First-principles data

crystal & space group & system & theory & remark & result \\
\hline
Fe$_2$CoPdPt$_4$ & P4mm & - & DFT-r2SCAN & - & density 15.61 g cm⁻³; formation energy ΔE$_{cp}$ relative to the most competing phases 37 meV/atom; energy of cohesion 5.35 eV per atom; DOS at E$_F$ 0.74 per eV per atom \\
MgTiNi2Sb2 & I-42d & - & r²SCAN+rVV10 & - & magnetic moment 0.0 μB/atom \\
Sc$_4$PS$_2$ & Cmcm & - & r²SCAN+rVV10 & - & formation enthalpy -1.7 eV per atom \\
MoPt5 & Cmmm & - & DFT-r2SCAN & the magnetic order is undecided & ferromagnetic stabilization energy relative to the lowest competing magnetic order 1 meV per magnetic atom \\
VMo3O6 & R3 & - & r²SCAN+U & - & magnetic moment 0.1 μB/atom \\
Nb$_3$TeBr$_3$Cl$_4$ & P3m1 & - & r²SCAN+rVV10 & - & formation enthalpy -1.3 eV per atom \\
delta-tungstia & - & Nb dopant on a W site & the study of a defect in DD-RSH-CAM (with r²SCAN's lattice and size correction) & - & E$_C$ − E$_D$ (DD-RSH-CAM) 2.08 eV; DD-RSH-CAM acceptor ionisation energy of the defect, measured from the valence band edge 1.73 eV; depth of the deepest CTL from the closest band edge (DD-RSH-CAM functional) 1.73 eV \\
Zr36Be & P-3m1 & no spin & DFT-r2SCAN & - & density 6.36 g cm⁻³; energy of cohesion 5.59 eV per atom; DOS at E$_F$ 0.86 per eV per atom \\